Computed values

Task: estimate the diffusion Monte Carlo on cohesion (with LDA's fixed nodes, against r2SCAN) result for BaCaMgP₂ in P3m1.
Answer: DMC correction to E_coh -0.15 eV atom⁻¹

Q: What does diffusion Monte Carlo on cohesion (with LDA's fixed nodes, against r2SCAN) give for Be₂PN₃ in Cmc2₁?
A: The DMC correction to E_coh is -0.07 eV atom⁻¹.

Task: estimate the diffusion Monte Carlo on cohesion (with LDA's fixed nodes, against r2SCAN+rVV10) result for BaSeF in Cmce.
Answer: DMC correction to E_coh -0.20 eV atom⁻¹

Q: What does diffusion Monte Carlo on cohesion (with LDA's fixed nodes, against r2SCAN+rVV10) give for Al₂CS in R3̄m?
A: The DMC correction to E_coh is -0.14 eV atom⁻¹.

Q: What does diffusion Monte Carlo on cohesion (with LDA's fixed nodes, against r2SCAN) give for BaB₂S₄ in Cc?
A: The DMC correction to E_coh is -0.04 eV atom⁻¹.